First-principles data

At the r2SCAN+rVV10 shifted to the HSE06 gap level, PdSiTe3 (C2/m, No. 12) shows a refractive index at long wavelengths of 3.37, an electronic permittivity of 11.4, a refractive index at 589 nm of 4.75, a birefringence at long wavelengths of 0.633, a birefringence at 589 nm of 2.316 and an onset of direct absorption at 1 per μm of 1.49 eV.
At the r2SCAN+rVV10 shifted to the HSE06 gap level, C26H24N2NiO2S4 (P-1) shows a refractive index at long wavelengths of 1.84, an electronic permittivity of 3.39, a refractive index at 589 nm of 1.89, a birefringence at long wavelengths of 0.325, a birefringence at 589 nm of 0.371 and a Abbe number of 22.
According to r2SCAN shifted to the HSE06 gap, Sn6SiO8 (P63mc, No. 186) has a refractive index at long wavelengths of 2.25, an electronic permittivity of 5.08, a refractive index at 589 nm of 2.43, a birefringence at long wavelengths of 0.052, a birefringence at 589 nm of 0.097 and an onset of direct absorption at 1 per μm of 2.65 eV.
At the r2SCAN shifted to the HSE06 gap level, La2Si3O9 (C2/m) shows a refractive index at long wavelengths of 1.85, an electronic permittivity of 3.43, a refractive index at 589 nm of 1.87, a birefringence at long wavelengths of 0.054, a birefringence at 589 nm of 0.057 and a Abbe number of 61.
According to r2SCAN shifted to the HSE06 gap, Ca2SiO4 (P21/m) has a refractive index at long wavelengths of 1.70, an electronic permittivity of 2.89, a refractive index at 589 nm of 1.72, a birefringence at long wavelengths of 0.037, a birefringence at 589 nm of 0.038 and a Abbe number of 59. Measurements on Ca2SiO4 (larnite) find a refractive index of 1.715 (at 589 nm, single tabulated value). Measurements on Ca2SiO4 (β, P21/c) find a size of the birefringence of 0.016.
According to r2SCAN+rVV10 shifted to the HSE06 gap, Cs2SnIBrCl2 (I4mm, No. 107) has a refractive index at long wavelengths of 2.01, an electronic permittivity of 4.04, a refractive index at 589 nm of 2.47, a birefringence at long wavelengths of 0.041, a birefringence at 589 nm of 0.549 and an onset of direct absorption at 1 per μm of 2.03 eV.
According to r2SCAN shifted to the HSE06 gap, K2V8O21 (C2/m, No. 12) has a refractive index at long wavelengths of 2.28, an electronic permittivity of 5.18, a refractive index at 589 nm of 2.44, a birefringence at long wavelengths of 0.158, a birefringence at 589 nm of 0.288 and an onset of direct absorption at 1 per μm of 2.68 eV.
At the r2SCAN+rVV10 shifted to the HSE06 gap level, C18H12 (P21/c) shows a refractive index at long wavelengths of 2.10, an electronic permittivity of 4.42, a refractive index at 589 nm of 2.61, a birefringence at long wavelengths of 0.946, a birefringence at 589 nm of 1.919 and an onset of direct absorption at 1 per μm of 2.35 eV.
At the r2SCAN shifted to the HSE06 gap level, LiIrF5 (C2/c, No. 15) shows a refractive index at long wavelengths of 1.67, an electronic permittivity of 2.80, a refractive index at 589 nm of 1.75, a birefringence at long wavelengths of 0.021, a birefringence at 589 nm of 0.033 and an onset of direct absorption at 1 per μm of 2.33 eV.
At the r2SCAN+rVV10 shifted to the HSE06 gap level, Rb2Ce2MgSe6 (C2/m, No. 12) shows a refractive index at long wavelengths of 2.39, an electronic permittivity of 5.72, a refractive index at 589 nm of 2.92, a birefringence at long wavelengths of 0.298, a birefringence at 589 nm of 0.729 and an onset of direct absorption at 1 per μm of 2.18 eV.
According to r2SCAN+rVV10 shifted to the HSE06 gap, Na2MnZr2Te6 (C2/m) has a refractive index at long wavelengths of 3.40, an electronic permittivity of 11.5, a refractive index at 589 nm of 3.49, a birefringence at long wavelengths of 0.812, a birefringence at 589 nm of 0.769 and an onset of direct absorption at 1 per μm of 1.09 eV.
According to r2SCAN+rVV10 shifted to the HSE06 gap, Sr2SnTe4 (Ama2, No. 40) has a refractive index at long wavelengths of 2.74, an electronic permittivity of 7.49, a refractive index at 589 nm of 3.29, a birefringence at long wavelengths of 0.107, a birefringence at 589 nm of 0.156 and an onset of direct absorption at 1 per μm of 2.21 eV.
At the r2SCAN shifted to the HSE06 gap level, MgCdS2 (C2/m, No. 12) shows a refractive index at long wavelengths of 2.46, an electronic permittivity of 6.06, a refractive index at 589 nm of 2.59, a birefringence at long wavelengths of 0.024, a birefringence at 589 nm of 0.040 and an onset of direct absorption at 1 per μm of 3.24 eV.
According to r2SCAN+rVV10 shifted to the HSE06 gap, C10H12O4 (P21, No. 4) has a refractive index at long wavelengths of 1.60, an electronic permittivity of 2.56, a refractive index at 589 nm of 1.61, a birefringence at long wavelengths of 0.083, a birefringence at 589 nm of 0.087 and a Abbe number of 67.
At the r2SCAN+rVV10 shifted to the HSE06 gap level, NbS2Cl2 (C2/m) shows a refractive index at long wavelengths of 2.43, an electronic permittivity of 5.90, a refractive index at 589 nm of 2.58, a birefringence at long wavelengths of 0.226, a birefringence at 589 nm of 0.331 and an onset of direct absorption at 1 per μm of 2.88 eV.
According to r2SCAN shifted to the HSE06 gap, Prussian blue analogue K2NiFe(CN)6 has a refractive index at long wavelengths of 1.70, an electronic permittivity of 2.89, a refractive index at 589 nm of 1.72, a Abbe number of 44, an onset of direct absorption at 1 per μm of 6.93 eV and a calculated onset above band gap of 1.82 eV.